When Ti3CO in C2/c, #15 is calculated with r2SCAN meta-GGA (remark: metallic, and in good metals electrons carry most of the heat), the ratio of bulk to shear moduli (K/G) is 1.85, the longitudinal sound velocity vL is 8.12 km s⁻¹, the S-wave velocity VS is 4.55 km s⁻¹, the vm is 5.07 km s⁻¹, the Debye temperature (ΘD) is 665 K and the minimum lattice thermal conductivity is 1.9 W m⁻¹ K⁻¹.